DFT results

r²SCAN run on a Ga vacancy with added 2 H near the interface of Si3N4 on the polar faces of Al0.25Ga0.75N, 3.2 Å into the Al0.25Ga0.75N from interface 1, the metal face, (0001), of Al0.25Ga0.75N against Si3N4 (remark: one site in one model; the defect moves or rebonds away from this site; not checked against measurements) finished: binding energy (positive if bound) relative to 2 separate atoms of interstitial H 5.8 Å into the Al0.25Ga0.75N (Fermi level at the VBM of Al0.25Ga0.75N) = 1.79 eV